With PET-OMat-S (machine-learned potential), we obtain for Al₂B₃N₅ (Cm, #8) (ε_biax = -3% in the (001) plane) a strain energy of 27.03 meV per atom and an average in-plane stress (σ_xx + σ_yy)/2 (tensile > 0) of -17.26 GPa.
Calculations on ordered GaP₀.₅Sb₀.₅ (P4̄m2, #115) (ε_biax = +3% in the (001) plane) with PBE+D3(BJ) yield a strain energy of 13.34 meV per atom and an average in-plane stress (σ_xx + σ_yy)/2 (tensile > 0) of 2.796 GPa.
Calculations on Cs2Tl2Br3Cl3 (Fmm2) (-1.6% uniaxial strain along [010]) with DFT-PBEsol yield a strain energy of 1.138 meV per atom and a uniaxial stress (+ tensile, − compressive) of -0.602 GPa.
Calculations on TaW₂ (Fmmm, #69) (+2% [100] uniaxial strain, lateral dimensions fixed) with EAM (force field) yield a strain energy of 8.017 meV per atom and a uniaxial stress (+ tensile, − compressive) of 7.617 GPa.
Calculations on RbNaCO₃ (P3m1, #156) (under uniaxial strain of -0.5% in the [0001] direction) with PET-OMAD-S (machine-learned potential) yield a strain energy of 0.038 meV per atom and a uniaxial stress (+ tensile, − compressive) of -0.153 GPa.
Calculations on Ge3Si3N8 (R3) (+1.5% uniaxial strain along [0001]) with PET-OMAD-S (machine-learned potential) yield a strain energy of 2.851 meV per atom and a uniaxial stress (+ tensile, − compressive) of 5.719 GPa.
With EAM (force field), we obtain for Ti₃TaAl₈ (Imm2, #44) (ε_biax = +1% in the (010) plane) a strain energy of 0.483 meV per atom and an average in-plane stress (σ_xx + σ_yy)/2 (tensile > 0) of 0.470 GPa.
Calculations on Ge7C (P3m1) (-1.6% biaxial strain in the (0001) plane) with PET-MAD-S 1.6 (machine-learned potential) yield a strain energy of 5.793 meV per atom and an average in-plane stress (σ_xx + σ_yy)/2 (tensile > 0) of -2.954 GPa.